First-principles data

* Ag2EuGeSi in I4mm: DFT-r2SCAN calculated VBM–CBM gap 0.00 eV
* BSe in Fm-3m: LAK calculated VBM–CBM gap 0.00 eV